{"compound": "Ti5Si3 (pentatitanium trisilicide)", "space_group": "P63/mcm, hexagonal", "system": "migration of the Br interstitial", "method": "PBEsol on rescaled r2SCAN geometries", "remark": "not checked against measurements", "[001] migration barrier ΔE_mig without zero-point vibrational energy (ZPVE) [eV]": 2.75, "energy barrier for [001] diffusion with zero-point vibrational energy from r2SCAN [eV]": 2.74}